First-principles data

diamond cubic silicon (Fd3̄m, no. 227), vacancy–In defect pair (V_Si–In_Si), net spin 1 μB at charge 0 and 2 μB at charge -1
functional: DD-r²SCAN
remark: it has rearranged away from the named sites; the spin is unsure; such values missed their lab check
0 K emission peak width (FWHM) for capture of a CBM electron by the 0 charge state: 0.07 eV
free-to-bound emission linewidth at 0 K (hole capture in charge state -1): 0.06 eV

β-silicon nitride (P6₃/m, no. 176), vacancy–Si defect pair (V_N–Si_N), on the N site with 3 Si neighbours at a mean 1.74 Å and the N site with 3 Si neighbours at a mean 1.74 Å, net spin 0 μB at charge -2 and 1 μB at charge -3
functional: DFT-r2SCAN
remark: such values missed their lab check
free-to-bound emission linewidth at 0 K (hole capture in charge state -3): 0.54 eV